formula & system & method & remark & ¹¹⁵In C_Q [MHz] & EFG tensor asymmetry \\
\hline
amorphous InGaZnO₄ quenched at 270 K/ps & In atom (bonded to 6 O at 2.10 to 2.45 Å), no defects, quench #6 & DFT (r2SCAN) & such values missed their lab check, which had only other elements; a learned potential made the glass & -238 & 0.35 \\